Computed values

compound  space group  theory  result  measured
lithium tantalate  P4/mbm, no. 127  r2SCAN  electron effective mass in the ab plane 0.67 m0; effective electron mass in the c direction 0.30 m0  -
LiSrPdF$_{6}$  C2, no. 5  r2SCAN  electron effective mass at 12° from [101] 6.4 m0; electron effective mass at 11° from [10$\bar{1}$] 12 m0; effective mass of electrons along the crystallographic b axis 26 m0  -
LiFe$_{2}$OF$_{5}$  Pc, no. 7  r2SCAN+U  out-of-plane (⊥ ab) electron effective mass m* 31 m0  -
LaHCl2  R3m  r2SCAN+rVV10  electron effective mass in the ab plane 3.3 m0; effective electron mass in the c direction 48 m0  -
AgPuS$_{2}$  P2$_{1}$/m, no. 11  r2SCAN  effective mass of electrons along the crystallographic b axis 6.4 m0; effective mass m$_{n}$* for electrons 14° away from the c axis 6.5 m0; effective mass of electrons at an angle of 14° to the normal of the (100) plane 21 m0  -
CsCu$_{2}$ICl$_{2}$  P2$_{1}$/m, no. 11  r2SCAN+rVV10  electron effective mass at 13° from [10$\bar{1}$] 0.38 m0; effective mass of electrons along the crystallographic b axis 0.44 m0; electron effective mass at 5° from [101] 0.48 m0  -
RbKNpBr$_{6}$  P$\bar{3}$1c, no. 163  r2SCAN+rVV10  effective electron mass in the c direction 31 m0  -
zircon gadolinium vanadate  -  r2SCAN  electron effective mass in the ab plane 1.4 m0; effective electron mass in the c direction 1.1 m0  -
KPuSn2F8  P-1  r2SCAN  electron effective mass m$_{e}$* along the a direction 11 m0  -
Li4CeY3Se8  R-3m  r2SCAN  electron effective mass in the ab plane 0.53 m0; effective electron mass in the c direction 0.64 m0  -
tungsten(VI) oxide  Pnma, no. 62  r2SCAN  effective mass of electrons along the crystallographic b axis 0.28 m0; electron effective mass m$_{e}$* along the a direction 0.33 m0; effective electron mass in the c direction 0.35 m0  WO3 (P21/c): electron mass 0.9 m_e (298 K, approximate value)
Ni2SiO4  Pnma  r2SCAN+U  effective mass of electrons along the crystallographic b axis 7.5 m0; effective electron mass in the c direction 12 m0; electron effective mass m$_{e}$* along the a direction 23 m0  -
LiCuCl4  P21/c  r2SCAN+rVV10  effective mass m$_{n}$* for electrons 3° away from the c axis 1.0 m0; effective mass of electrons at an angle of 3° to the normal of the (100) plane 1.3 m0; effective mass of electrons along the crystallographic b axis 5.3 m0  -
SrIrTeO$_{6}$  P$\bar{3}$1c, no. 163  r2SCAN  electron effective mass in the ab plane 8.7 m0  -
NaTl3Fe2Cl8  C2  r2SCAN+U+rVV10  effective mass of electrons along the crystallographic b axis 42 m0  -
Hg$_{2}$Cd$_{3}$SeS$_{4}$  I$\bar{4}$m2, no. 119  r2SCAN+rVV10  electron effective mass in the ab plane 0.084 m0; effective electron mass in the c direction 0.099 m0  -
C$_{2}$H$_{7}$N$_{4}$SBr  P$\bar{1}$, no. 2  r2SCAN+rVV10  electron effective mass m$_{e}$* at 7° from a 4.2 m0; electron effective mass at 7° from the normal to the ac plane 7.7 m0; electron mass 3° off the ab-plane normal 15 m0  -
C12H20S6  I41/a  r2SCAN+rVV10  electron effective mass in the ab plane 3.2 m0; effective electron mass in the c direction 13 m0  -
Cs3Pm2BiSe6  C2/m  r2SCAN+rVV10  electron mass 6° off the ab-plane normal 0.55 m0; effective mass of electrons along the crystallographic b axis 0.62 m0; electron effective mass m$_{e}$* at 6° from a 0.67 m0  -
K$_{2}$RaF$_{4}$  I4$_{1}$/amd, no. 141  r2SCAN  electron effective mass in the ab plane 0.52 m0; effective electron mass in the c direction 0.55 m0  -
TlCdAsBr$_{6}$  P312, no. 149  r2SCAN+rVV10  electron effective mass in the ab plane 1.2 m0; effective electron mass in the c direction 0.68 m0  -
Sr$_{4}$BiSbBr$_{2}$  P2/m, no. 10  r2SCAN+rVV10  effective mass of electrons along the crystallographic b axis 0.27 m0; effective electron mass in the c direction 0.28 m0; effective electron mass along a* 0.34 m0  -
Ca$_{2}$Ga$_{2}$Se$_{2}$S$_{3}$  P$\bar{3}$m1, no. 164  r2SCAN+rVV10  electron effective mass in the ab plane 0.14 m0; effective electron mass in the c direction 0.60 m0  -
KAgB$_{2}$Br$_{8}$  R$\bar{3}$, no. 148  r2SCAN+rVV10  electron effective mass in the ab plane 0.43 m0; effective electron mass in the c direction 0.80 m0  -